r2SCAN meta-GGA run on CaB5O7F3 (Cmc2_1, orthorhombic), absolute temperature 600 K finished: lattice thermal conductivity along the a axis within a single 100 nm grain = 2.1 W/(m K), lattice thermal conductivity κ_L of an individual 100 nm crystallite along the b axis = 1.1 W/(m K), intragrain lattice thermal conductivity along c for a grain size of 100 nm = 2.1 W/(m K)
r2SCAN meta-GGA run on BaSO4 (Pnma, orthorhombic), absolute temperature 300 K finished: lattice thermal conductivity along the a axis within a single 100 nm grain = 1.1 W/(m K), lattice thermal conductivity κ_L of an individual 100 nm crystallite along the b axis = 0.98 W/(m K), intragrain lattice thermal conductivity along c for a grain size of 100 nm = 0.88 W/(m K)
r2SCAN+U run on K3Co2F7 (C2, monoclinic), absolute temperature 300 K finished: lattice thermal conductivity along the a axis within a single 100 nm grain = 1.2 W/(m K), lattice thermal conductivity κ_L of an individual 100 nm crystallite along the b axis = 2.2 W/(m K), intragrain lattice thermal conductivity along c for a grain size of 100 nm = 2.2 W/(m K)
r2SCAN meta-GGA run on KYBeF6 (P2_1/m, monoclinic), absolute temperature 300 K finished: lattice thermal conductivity κ_L of an individual 100 nm crystallite along the b axis = 1.7 W/(m K), intragrain lattice thermal conductivity along c for a grain size of 100 nm = 1.1 W/(m K)
r2SCAN meta-GGA run on Ca(HSeO3)2·H2O (P-1), at 300 K finished: intragrain lattice thermal conductivity along c for a grain size of 100 nm = 1.9 W/(m K)
r2SCAN+U run on RbCr3O8 (C2/m, monoclinic), absolute temperature 300 K finished: lattice thermal conductivity along the a axis within a single 100 nm grain = 1.6 W/(m K), lattice thermal conductivity κ_L of an individual 100 nm crystallite along the b axis = 2.3 W/(m K), intragrain lattice thermal conductivity along c for a grain size of 100 nm = 0.67 W/(m K)
r2SCAN+rVV10 run on C2H6N4O4PRb (Fdd2), at 300 K finished: lattice thermal conductivity along the a axis within a single 100 nm grain = 1.0 W/(m K), lattice thermal conductivity κ_L of an individual 100 nm crystallite along the b axis = 1.0 W/(m K), intragrain lattice thermal conductivity along c for a grain size of 100 nm = 0.73 W/(m K)
r2SCAN meta-GGA run on LaCrO4(OH) (P2_1/c, monoclinic), absolute temperature 300 K finished: lattice thermal conductivity κ_L of an individual 100 nm crystallite along the b axis = 1.1 W/(m K)